Calculated properties

According to r²SCAN, orthorhombic Tl<sub>4</sub>As<sub>3</sub>Bi (space group Amm2) has a density of states within about 0.2 eV of the Fermi level of 0.141 states/eV per atom.
According to HSE06, Rb2KI3 (space group P-3m1) has a calculated band gap of 4.8 eV.
According to PBEsol, CsRb5Au2C8N8 (space group P1) (remark: doubtful: the cell isn't fully relaxed) has a highest zone-centre vibration of the computed cell of 2098 cm⁻¹ and an energy of mixing from Cs3AuC4N4 and Rb3AuC4N4 in the R3c structure of 1.064 meV/atom.
At the HSE06 level, PtF3 (space group R-3c) (remark: doubtful: it relaxed to a cell whose proportions differ from the given one's by over 8%) shows a volume of 15 Å³/atom.
At the r2SCAN+D4+SOC level, monoclinic Rb<sub>2</sub>CaThO<sub>4</sub> (space group P2/m) (+3.6% biaxial strain in the (010) plane, other dimensions held) shows an energy relative to the unstrained cell of 22.35 meV/atom and a mean in-plane stress, positive in tension of 4.986 GPa.
According to HSE06, tetragonal V<sub>4</sub>CoAg (space group P4/mmm) has a density of states within about 0.2 eV of the Fermi level of 0.795 states/eV per atom.
At the PET-OMAD-S (machine-learned potential) level, orthorhombic Al<sub>3</sub>P<sub>2</sub>Sb (space group Imm2) shows an elastic Debye temperature of 395.5 K.
At the vdW-DF3-opt2 level, TiMoS2Se2 (space group P-6m2) shows a density of states within about 0.2 eV of the Fermi level of 0.452 states/eV per atom.
At the PBEsol level, hexagonal Sc<sub>3</sub>Pd<sub>2</sub>Zn<sub>3</sub> (space group P-62m) shows a volume of 18 Å³/atom.
According to HSE06, rhombohedral AgNO<sub>3</sub> (lunar caustic) (space group R-3c) has a calculated smallest direct gap of 3.470 eV.
According to r²SCAN, tetragonal MgZnO<sub>2</sub> (space group P4/mmm) has a volume of 10 Å³/atom.
According to HSE06, Cs2GeP2 (space group Ibam) (-3.6% biaxial strain in the (100) plane) has a calculated smallest direct gap of 2.404 eV, an energy relative to the unstrained cell of 15.81 meV/atom and a mean in-plane stress, positive in tension of -2.079 GPa.